DFT results

ferroelectric Pca2_1 ZrO2(001) film sandwiched between W(110) electrodes under short-circuit conditions, 8 cation planes thick, bcc W strained to fit the film, abrupt single-domain model, polarization counted from cubic fluorite, with 1/2 F added for each outermost cation at its top interface, polarized toward the top interface by LDA on r2SCAN+rVV10 geometries (remark: not checked against measurements) → shift of the top interface's electron barrier from the stoichiometric interface's -0.15 eV
short-circuited TiN(111)/Pca2_1-HfO2(001)/TiN(111) heterostructure with each electrode terminated by its Ti plane, 8 cation planes thick, rock-salt TiN strained to fit the film, abrupt single-domain model, polarization counted from cubic fluorite, with 1/2 O removed for each outermost cation at its top interface, polarized toward the top interface by r2SCAN+rVV10 (remark: not checked against measurements; electrons in the film probably pin an interface's barrier) → shift of the top interface's electron barrier from the stoichiometric interface's -0.92 eV